Computed values

With r2SCAN+rVV10, we obtain for a tungsten atom occupying a platinum lattice site (W_{Pt}) in A15 PtV3 (1 in 8) a DOS near EF (about ±0.4 eV) of 1.016 states/eV per atom.
Calculations on Zn substituting for Ga in Mg3GaSn4 [Pmmm] (1 in 4) with r2SCAN-L (remark: doubtful) yield a DOS near EF (about ±0.4 eV) of 0.392 states/eV per atom.